compound & method & remark & Δ$_r$E for separately adsorbed species [eV] \\
\hline
surface reaction RuHF4* + H* ⟶ RuF4* + H2* on the Ru(0001) slab & RPBE//rev-vdW-DF2 & this method puts whole depositions too far uphill & 0.43 \\